slab of Ge(111) whose top-layer atoms are each capped with one H, etch step (*Ge)SiF3 + HCl(g) → *GeH + SiClF3(g) (HCl breaking the last Si-Ge back bond), 1.25 nm² cell by r2SCAN+rVV10 (remark: its k-points omit Γ, so the gap may be too wide) -> highest occupied orbital energy of the initial slab on the absolute vacuum scale -5.08 eV, slab conduction band minimum (CBM) including surface states, relative to vacuum, before reaction -3.59 eV, highest occupied energy level of the slab relative to vacuum after the reaction step and removal of any gaseous product -4.69 eV
α-Al2O3(0001) hydroxylated to 15.3 bridging OH/nm², reaction O-H* + O-Al(OiPr)2* → (O)2Al(OiPr)* + iPrOH (later ligand exchange; following O-H* + Al(OiPr)3 → O-Al(OiPr)2* + iPrOH; the grafted Al is bonded to one O and two OH of the surface), 1.37 nm² cell by r2SCAN+rVV10 -> highest occupied level of the slab relative to the vacuum level after the reaction and removal of any gaseous product -5.84 eV, E_LUMO − E_vac of the slab after reaction, with any gaseous byproduct removed -0.85 eV, change in outward dipole moment per cell from the pre-reaction to the post-reaction surface (any gaseous product removed) 0.01 e Å
a-SiO2 slab carrying 1.4 free OH per nm² of surface, etch step (*O)2SiF2 + HF(g) + NH3(g) → (*O)SiF3 + *OH + NH3(g) (HF breaking the Si-O back bond, with NH3 as the proton's relay; once the site has reacted with 1 HF), at the Si that starts bonded to F at 1.58, F at 1.58, O at 1.59 and O at 1.61 Å, whose 1.59 Å bond breaks, 1.45 nm² cell by r2SCAN+rVV10 (remark: one patch of a glass that a learned potential made; one site of one small amorphous model; the surface is metastable, as it has a lower form) -> highest occupied orbital energy of the initial slab on the absolute vacuum scale -8.19 eV, slab conduction band minimum (CBM) including surface states, relative to vacuum, before reaction -2.19 eV
F/NH-terminated a-Si3N4 (4.3 F/nm², 4.3 NH/nm²), etch step H(g) → H (on the site's neighbour N), with none of the surface's bonds parted (the first reaction of H• near the Si-N back bond (to *NH) of (*N)2(*NH)SiF), near the site: one N that starts bonded to H at 1.01, Si at 1.69 and Si at 1.71 Å, 1.16 nm² cell by r2SCAN+rVV10 (remark: one patch of a glass that a learned potential made; one site of one small amorphous model; the surface is metastable, as it has a lower form) -> highest occupied orbital energy of the initial slab on the absolute vacuum scale -6.24 eV, slab conduction band minimum (CBM) including surface states, relative to vacuum, before reaction -2.20 eV, Δμ_z per cell (TS − initial surface, z pointing out of the surface) -0.15 e Å, TS Hirshfeld charge (reacting N atom) -0.23 e
Si(110), with one H on each top Si atom, etch step (*Si)(*SiH)2Si(NH2) + H2O(g) → (*Si)(*SiH)Si(NH2)(OH) + *SiH2 (H2O breaking the Si-Si chain bond), 1.25 nm² cell by r2SCAN+rVV10 (remark: its k-points omit Γ, so the gap may be too wide) -> highest occupied orbital energy of the initial slab on the absolute vacuum scale -5.25 eV, slab conduction band minimum (CBM) including surface states, relative to vacuum, before reaction -3.18 eV
4H-SiC(0001), with one OH on each top Si atom, reaction O-H* + TiCl4 → O-TiCl3* + HCl (first ligand exchange), 0.98 nm² cell by r2SCAN+rVV10 (remark: on the hexagonally stacked one of this polytype's two terraces) -> highest occupied level of the slab relative to the vacuum level after the reaction and removal of any gaseous product -7.03 eV, E_LUMO − E_vac of the slab after reaction, with any gaseous byproduct removed -4.75 eV, change in outward dipole moment per cell from the pre-reaction to the post-reaction surface (any gaseous product removed) -0.67 e Å